First-principles data

Q: What does DD-r²SCAN give for substitutional N neighboring substitutional B in Ge-I (overall spin moment 2 μB when the defect charge is -2, 1 μB when it is -3) (remark: one charge is never the lowest (negative U); the spin is unsure; it has rearranged away from the named sites; the pair isn't bound at some charges)?
A: The generalized coordinate change ΔQ, charge states -2/-3 is 2.51 amu^½ Å and the largest shift in atomic position between the relaxed -2 and -3 charge states is 0.31 angstrom.

Q: What does r²SCAN on HSE06 geometries give for a missing La atom neighboring a N substitutional on O in hexagonal La2O3 (P-3m1) (charge -3, spin 1/2, on the O site with 6 La at a mean 2.73 Å, about C1 symmetry, nucleus: N with 5 La at 2.42 to 2.77 Å, part of the defect and with the most spin) (remark: in a test radical the isotropic part was over 25% off the all-electron value)?
A: The isotropic part of the nitrogen-14 hyperfine tensor is 40.1 MHz and the ¹⁴N dipolar HFCC A_dip (A∥ = A_iso + 2A_dip) is 37.2 MHz.

Q: What does r²SCAN on r²SCAN+rVV10 geometries give for an m-Hf0.5Zr0.5O2 (111) slab in vacuum (P21/c, 6 cation layers) (Hf and Zr in alternate planes, bare, doped with 1 Ti for Hf per 49 Å² cell, dopants in the outermost cation layer) (remark: not checked against measurements)?
A: The solution energy E_sol referenced to rutile-phase TiO2 and monoclinic HfO2 is -0.033 eV per Ti and the change in vacuum-level offset upon doping (face nearer the dopants minus far face) is 0.25 eV.

Task: estimate the r²SCAN on HSE06 geometries result for a Mg substitutional on Si neighboring a F substitutional on C in 4H-SiC (4H polytype, charge 0, spin 1/2, on the hexagonal site of C and the quasi-cubic site of Si, about C1 symmetry, nucleus: F with 2 Si at 1.80 to 2.03 Å and 1 Mg at 2.06 Å, part of the defect, 2.62 Å from the atom with the most spin) (remark: this charge is never the stable one).
Answer: site spin magnetisation (Voronoi-cell integration) 0.110 electrons

Task: estimate the r²SCAN on PBEsol geometries result for randomly placed Sb atoms on Al sites in Al (Fm-3m) (12.0 per 100 lattice sites) (remark: a cell changed shape, which a film might not allow).
Answer: N(EF) 0.42 states/(eV atom)

Task: estimate the LC-ωPBE-D3(BJ)/SMD//B3LYP-D4 result for the cleavage of the Sn–O bond by aqueous F⁻ in the Sn(OH)F2-OSn(OH)3 cluster model of SnO2 (3 additional explicit waters, etchant concentration 1 mol/L, via initial coordination of the entering group to the metal) (remark: this method missed its lab check; the metal has fewer neighbors than in many solids, so may react far more easily than its film; the metal may hold too few waters; ωB97M-V's barriers on metals are below measured ones; forms with a further bridge, which can be much lower, were left out).
Answer: ΔG‡(25 °C, largest rise from reactants or any earlier minimum) 71.1 kJ mol⁻¹ and base-10 logarithm of the per-bond Eyring rate in s⁻¹ at 25 °C and an etchant concentration of 1 mol L⁻¹ 0.3

Task: estimate the DD-r²SCAN result for Cd on Ga's site next to Si on Ga's site in wurtzite GaN (P63mc) (in its lowest form at each charge) (remark: not checked against measurements).
Answer: lowest principal value of the elastic dipole tensor for q = +1, EF = E_VBM (positive = expansive) 1.8 eV, intermediate principal double-force moment of the defect (elastic dipole, positive = expansive), charge +1, Fermi level at the top of the valence band 3.6 eV and elastic dipole tensor, max. principal value (q = +1, EF at VBM, > 0 for expansion) 8.2 eV

Task: estimate the CCSD(T)//ωB97X-D3(BJ) result for the electron-induced cleavage of a free Co(CO)2(NO)(OH2) molecule into neutral Co(CO)2(OH2), the NO⁺ fragment ion and 2 outgoing electrons (remark: not checked against measurements; some of this molecule's thresholds have a large triples correction; spin-contaminated).
Answer: reaction threshold energy from thermochemistry at 0 K 11.33 eV

Q: What does TASK on r²SCAN+rVV10 geometries give for a shorted capacitor of wurtzite Al0.67Sc0.33N (0001) between Mo(110) electrodes (8 cation planes thick, ordered alloy with zigzag chains of the rarer cation, bcc Mo strained to fit the film, abrupt single-domain model, with 1 N removed and 1 O added for each outermost cation at its top interface, polarized away from the top interface) (remark: not checked against measurements)?
A: The shift in the top-electrode electron injection barrier, referenced to the stoichiometric interface is -0.11 eV.

Task: estimate the r²SCAN+rVV10 result for the (001) surface of anatase TiO2, initially clean, following adsorption of 10.9 HF nm⁻² (1.28 nm² surface cell) (remark: a rebuilt layer, which a real surface needn't reach; the starting surface has a lower form).
Answer: mean QTAIM (Bader) atomic charge of added F bonded to 1 Ti -0.67 e and mean length of the F-Ti bonds formed by added F with Ti coordination number 1 1.816 angstrom

Task: estimate the r²SCAN on HSE06 geometries result for a Sr substitutional on Hf in monoclinic HfO2 (P21/c) (charge -1, spin 1/2, about C1 symmetry, nucleus: Hf with 7 O at 2.03 to 2.28 Å, 3.89 Å from the atom with the most spin) (remark: this charge is never the stable one).
Answer: site spin magnetisation (Voronoi-cell integration) 0.006 electrons

Task: estimate the HISS result for an O vacancy with Mg in place of Hf beside it near the interface of amorphous HfO2 on amorphous In2O3 (depth in a-HfO2 = 0.0 Å, relative to interface 1) (remark: one site in one model; a metastable level in HSE06; involves a charge at which the stack's own anions bond to each other; the same calculation in HSE06 missed its lab check).
Answer: Et − Ev (+2/+1), a-In2O3 2.22 eV

Q: What does r²SCAN+rVV10 give for a 4-atom Pt cluster on β-Si3N4(10-10) with 4.5 NH2 and 4.5 NH per nm² (lowest-energy 2D structure, lying flat) (remark: the flat form isn't level)?
A: The d_min(Pt-Pt) in the cluster is 2.48 angstrom, the minimum distance to surface N atoms is 2.10 angstrom, the sum of the Bader charges of the cluster atoms is -0.51 e, the Hirshfeld net spin population N↑ − N↓ of the cluster is 1.8 μB and the adhesion energy from a single-point free-cluster reference at the supported geometry (positive if bound) is 5.58 eV.

Task: estimate the DFT-r2SCAN result for a K substitutional on Al in AuAl2 (Fm-3m).
Answer: Bader charge on K 0.63 e, K site moment, m(K) 0 μB, relaxation volume ΔV_rel 20.3 Å3, minimum K-Au distance 2.82 angstrom and minimum K-Al distance 3.14 angstrom

Task: estimate the r²SCAN+rVV10 result for a short-circuited RuAl/KNbO3/RuAl (001) heterostructure with Ru-terminated RuAl and with KNbO3 in the tetragonal P4mm phase (16 cation planes thick, ending in NbO2 below and KO above, CsCl-type RuAl strained to fit the film, abrupt single-domain model, polarized away from the top interface, at the interface that the polarization points toward) (remark: not checked against measurements; the electrode is strained by up to 5.8%).
Answer: interface distance d from the film's terminal cations to the electrode's first atomic layer 1.95 angstrom, buckling Δz of the first electrode plane 0.00 angstrom, Bader charge per unit area of the electrode half nearer the interface 0.28 e/nm², average Bader charge per O atom in the film's outermost O layer -1.16 e and height of the film's outermost O atom relative to its last cation plane -0.15 angstrom

Q: What does harmonic transition-state theory on rev-vdW-DF2 give for the elementary reaction MoOCl4(ads) + SiI3(ads) → MoOCl3(ads) + SiClI3(ads) on Si-terminated hex-MoSi2(10-11) (remark: this method missed its lab check on barriers; the surface itself rearranges; an adsorbate has partly split; the path may rise further; only an estimate, as no saddle converged; further bonds break past the saddle)?
A: The common logarithm of the rate constant of the forward reaction in s⁻¹ per site, at 200 °C and unit coverages is -7.7, the common logarithm of the rate constant of the forward reaction in s⁻¹ per site, at 300 °C and unit coverages is -4.2 and the common logarithm of the rate constant of the forward reaction in s⁻¹ per site, at 400 °C and unit coverages is -1.6.

Task: estimate the HSE06 on r²SCAN geometries result for an O atom (neighbours Ga at 1.87 Å (which has 4 O), Ga at 1.91 Å (4 O), Zn at 1.94 Å (4 O); 2.72 Å from the defect) at an O vacancy holding one H (charge 0; as H on metal; the missing O was bonded to 2 Ga and 1 Zn; nearest metals Ga at 1.6 Å, Zn at 1.8 Å, Ga at 3.0 Å, Zn at 3.3 Å and Ga at 3.4 Å) in gallium zinc oxide (amorphous, 2 Ga per 1 Zn) (remark: a learned potential made the glass; this form is never the stable one in HSE06).
Answer: s-orbital spin population in the atom's PAW sphere 0.013 electrons and atomic p spin population (PAW sphere) 0.068 electrons

Task: estimate the optB88-vdW//rev-vdW-DF2 result for RhCl(PF3)2* → RhCl(PF3)* + PF3* on CH3/Rh(211) (CH3 precoverage = 7.9 nm⁻²) (surface cell area 1.78 nm²) (remark: the same calculation in rev-vdW-DF2 missed its lab check on clean surfaces' barriers; the layer rearranges into a higher form than its reference, and a lower one may exist; a pose with a barely broken bond is lower; an adsorbed state may be short-lived; the search may have missed a lower arrangement of the layer; only an estimate, as no saddle converged).
Answer: activation barrier relative to the adsorbed reactant 0.08 eV

Task: estimate the DFT-r2SCAN result for a Sn substitutional on Zn in zinc-blende ZnSe (overall spin moment 0 μB when the defect charge is +2, 1 μB when it is +1) (remark: from an extrapolated curve; such barriers missed their lab check, and real ones can be far lower).
Answer: classical thermal barrier for electron capture from the 1D configuration-coordinate model, starting charge state +2 0.20 eV

Q: What does r²SCAN molecular dynamics give for a recoiling Ga atom in InGaAs2 (CuAu-ordered zinc blende structure, bonded to 4 As, 144-atom cell at 0 K, kicked along [0.32 -1 -0.62], 23° from pointing at a bonded neighbour, on a line that passes 1.0 Å from the As atom 2.3 Å ahead, one trajectory after a recoil of 24.8 eV)?
A: The ΔE_pot at 58.37 fs (relative to the pristine crystal) is 10.32 eV, the ΔE_pot at 87.13 fs (relative to the pristine crystal) is 14.04 eV, the ΔE_pot at 128.64 fs (relative to the pristine crystal) is 16.28 eV, the ΔE_pot at 194.22 fs (relative to the pristine crystal) is 19.95 eV, the ΔE_pot at 296.24 fs (relative to the pristine crystal) is 17.31 eV and the ΔE_pot at 436.59 fs (relative to the pristine crystal) is 15.78 eV.

Task: estimate the BEEF-vdW on rev-vdW-DF2 geometries result for an ordered monolayer of the carboxylic acid C7H6O2 (R-COOH → RCOO* + ½ H2, R = phenyl) on clean ZrN(100) surface (4.77 molecules per square nanometre, with 2 in the computational cell) (remark: this kind of calculation missed its lab check; such changes were mostly too negative).
Answer: overlayer-induced change in work function ΔW -0.15 eV

Q: What does RPBE//r²SCAN+rVV10 give for the reaction H(g) + SiH2Cl* → SiH2* + HCl(g) (abstraction by a radical) at a surface C atom on diamond(001)-2x1, H-covered except at the site (H bonded to a neighbouring C, A = 1.01 nm² per cell) (remark: r2SCAN+rVV10 missed its lab check on barriers)?
A: The Ea from the adsorbed state is 0.34 eV, the ETS − E(separated reactants) is 0.43 eV, the reverse barrier from the adsorbed products is 0.42 eV and the energetic span of the reaction path, desorption included (largest rise from any state to a later one) is 0.43 eV.

Task: estimate the rev-vdW-DF2//r²SCAN+rVV10 result for the reaction La(dmae)* + 2 Cl* → La vacancy + LaCl2(dmae)(g) (dmae = 2-dimethylaminoethoxide) at a top La atom (originally bonded to 8 Cl) on LaCl3(10-10) (1.96 nm² surface cell) (remark: not checked against measurements).
Answer: desorption energy of the etching product 4.40 eV

Q: What does TASK on r²SCAN geometries give for P63mc AlN containing 1.3×10²¹ cm⁻³ of In_Al substitutional defects (2.78% of Al sites) (periodically doped with neutral impurities, r2SCAN cell parameters from before doping, excluding SOC) (remark: the same calculation in HSE06 missed its lab check)?
A: The calculated doping-induced band gap change between the host-like band edges is -0.340 eV.